Computed values

When the Ti_Hf-Oᵢ associate in monoclinic HfO₂ (charge -1, spin 1/2, about C1 symmetry, nucleus: Ti with 7 O at 1.86 to 2.52 Å, part of the defect, 3.61 Å from the atom with the most spin) is calculated with hybrid DFT (HSE06) (remark: this charge is never the stable one), the Voronoi spin population of the atom is -0.001 electrons and the d-orbital spin population in the atom's PAW sphere is -0.001 electrons. We ran PBEsol on HSE06 geometries on the C_Si-V_Si associate in 3C-SiC (space group F-43m, #216) (3C polytype, charge -1, spin 3/2, about Cs symmetry, nucleus: Si with 4 C at 1.83 to 1.94 Å, 3.51 Å from the atom with the most spin, mean of 2 alike) and found that its Voronoi spin population of the atom is 0.012 electrons. We ran hybrid DFT (HSE06) on the C_O-Si_Hf associate in HfZrO₄ (space group Pc, #7) (polar orthorhombic phase, Hf and Zr in alternate (001) planes, charge -1, spin 1/2, on the O site with 2 Hf and 2 Zr at a mean 2.19 Å, about C1 symmetry, nucleus: Hf with 6 O at 2.04 to 2.36 Å and 1 C at 2.35 Å, 2.35 Å from the atom with the most spin) (remark: this charge is never the stable one) and found that its Voronoi spin population of the atom is 0.040 electrons, its N_s↑ − N_s↓ in the atom's PAW sphere is 0.002 electrons, its p-orbital spin population in the atom's PAW sphere is 0.005 electrons and its d-orbital spin population in the atom's PAW sphere is 0.024 electrons.